We ran RPBE on rescaled rev-vdW-DF2 geometries on inward diffusion of C at the Si-terminated C49-TiSi2(021) surface (axes a < c < b, 1.2 C atoms/nm², from its most stable site up to 2.37 Å deep to that 2.37 to 4.73 Å deep) (remark: not checked against measurements; the real surface would probably be partly covered by its own adatoms; a lower route may have been missed; not the effective barrier, as the route passes a lower minimum that would trap the atom) and found that its energy of the saddle point relative to the starting site, without zero-point energy is 2.62 eV.